Zn₂Sn₂AsBiSb₂ (C2) | AM05 (remark: doubtful: it includes the strain energy of another functional's geometry) | formation energy from the elements: -0.02 eV per atom
ordered ScNi₄Al₀.₅In₀.₅ (Immm) | optB86b-vdW (remark: doubtful: it includes the strain energy of another functional's geometry) | formation energy from the elements: -0.38 eV per atom